| Compound | Symmetry | Method | Density [g/cm^3] | E_compound − E_competing phases [meV atom⁻¹] | Cohesive energy [eV per atom] | Density of states at the Fermi energy [per eV per atom] |
|---|---|---|---|---|---|---|
| Gd4Pt5 | P-62m | DFT-PBE | 13.59 | 100 | 5.79 | 0.61 |